Calculated properties

DFT-r2SCAN gives an interstitial Cl atom at the interface between C54-TiSi2(311) and the Si(111) substrate (2D concentration of 1.3×10¹⁴ atoms per cm²) (remark: another sort of site lies lower; an idealized interface; this method failed its lab check) an n-type Schottky barrier ΦBn of 0.29 eV and a p-type SBH of 0.49 eV.
r²SCAN with HSE06 band edges predicts that a Sc3RuC4/AlN(000-1) Schottky junction (remark: this method failed its lab check) has an electron Schottky barrier of 1.76 eV and a hole Schottky barrier of 3.84 eV.
r²SCAN with HSE06 band edges gives a PdSb/ZnTe(001) Schottky junction (remark: this method failed its lab check) an electron Schottky barrier of 1.26 eV and a hole Schottky barrier of 0.70 eV.
r²SCAN with hybrid band edges predicts that a film of a-Al2Zn2O5 on GaN (remark: a learned potential made the glass; this method failed a lab check: barrier for electrons) has a conduction-band offset (Al2Zn2O5 minus GaN) of 0.974 eV.
r²SCAN+rVV10 with HSE06 band edges predicts that the Os(0001)/Pb-ended PbTiO3(100) interface has an electron Schottky barrier of 1.03 eV.
r²SCAN+rVV10 with HSE06 band edges predicts that a Ti3SiC2(0001) contact on Pr2O2Te(103) (remark: this method failed a lab check: a barrier's change between two metals on one substrate; 4f levels left out) has an electron Schottky barrier of 0.18 eV and a hole Schottky barrier of 2.06 eV.
r²SCAN with hybrid band edges predicts that a film of a-Ta0.9Sm0.1O2.4 on GaN (remark: a learned potential made the glass; this method failed a lab check: barrier for electrons; 4f levels left out) has a conduction-band offset (Ta0.9Sm0.1O2.4 minus GaN) of 1.222 eV.
r²SCAN with HSE06 band edges predicts that a NbGa3/InAs(001) Schottky junction (remark: this method failed its lab check) has an electron Schottky barrier of -0.38 eV and a hole Schottky barrier of 0.63 eV.